DFT results

According to r2SCAN+D3(BJ), a sheet of Sn4PtS10 (space group C2/m) (2 layers) has a m$_{h}$* (harmonic average over directions) of 0.626 m_0.
At the r2SCAN+D3(BJ) level, Ga$_{2}$InTe$_{3}$ (space group C2/m, monoclinic) shows a m$_{h}$* (harmonic average over directions) of 0.422 m_0.
At the r2SCAN+D3(BJ)-ATM+SOC level, a two-dimensional structure of W$_{2}$S$_{3}$Te (space group P2/m, monoclinic) (3 layers) shows a m$_{h}$* (harmonic average over directions) of 0.754 m_0.
According to MS0, KNaTlPO4 (space group I-4) (remark: doubtful) has a m$_{h}$* (harmonic average over directions) of 1.426 m_0.
According to r2SCAN+rVV10, SrGe$_{2}$I$_{5}$Br (space group Cm, monoclinic) has a m$_{h}$* (harmonic average over directions) of 1.088 m_0 and an E$_{mix}$ (ref. SrGe$_{2}$Br$_{6}$ and SrGe$_{2}$I$_{6}$, both C2/m) of 16.57 meV/atom.
At the PBEsol level, RhNaSe$_{2}$ (space group R$\bar{3}$m, rhombohedral) shows a m$_{h}$* (harmonic average over directions) of 1.495 m_0, a VRH shear modulus G of 28.12 GPa, a Young's modulus (Voigt–Reuss–Hill average) of 72.68 GPa, a second-order elastic constant C$_{11}$ of 130.8 GPa and a second-order elastic constant C$_{12}$ of 45.29 GPa.
According to HISS, sodium tetrathiotantalate (space group I$\bar{4}$2m, tetragonal) (remark: doubtful) has a m$_{h}$* (harmonic average over directions) of 3.250 m_0.
According to r2SCAN+rVV10+SOC, GaAl$_{3}$P$_{3}$Sb (space group Amm2, orthorhombic) has a m$_{h}$* (harmonic average over directions) of 0.210 m_0.